DFT results

A neutral O-site vacancy (VO) (site 1 of 2) in Cu2InScO4 [P-3m1, trigonal] (calculated in a cell of 32 atoms) was studied in GGA-PBEsol, where its maximum host-atom displacement Δr_max equals 0.321 Å.
Within GGA-PBEsol, a neutral native Al interstitial (Al_i) in γ-LiAlO2 (calculated in a cell of 32 atoms) is found to have a maximum host-atom displacement Δr_max of 1.823 Å.
A neutral interstitial H atom (H_i) in Pd3Zn [P63/mmc, hexagonal] (calculated in a cell of 24 atoms) was studied in GGA-PBE, where its maximum host-atom displacement Δr_max equals 0.026 Å.
Within GGA-PBEsol, neutral Ge on the Co site (GeCo) in B20 CoGe (calculated in a cell of 32 atoms) is found to have a maximum host-atom displacement Δr_max of 0.174 Å.
A neutral interstitial B atom (B_i) in ThCr2Si2-type BaPd2As2 (calculated in a cell of 25 atoms) was studied in GGA-PBE, where its maximum host-atom displacement Δr_max equals 0.508 Å.
A neutral interstitial Li atom (Li_i) in NaMnO2 [P-1, triclinic] (calculated in a cell of 24 atoms) was studied in GGA-PBEsol, where its maximum host-atom displacement Δr_max equals 0.359 Å.
A neutral interstitial H atom (H_i) in cristobalite-type GeO2 [P41212, tetragonal] (calculated in a cell of 24 atoms) was studied in GGA-PBE, where its maximum host-atom displacement Δr_max equals 0.354 Å.
Within GGA-PBEsol, a neutral native F interstitial (F_i) in ReO3-type AlF3 (calculated in a cell of 32 atoms) is found to have a maximum host-atom displacement Δr_max of 0.031 Å.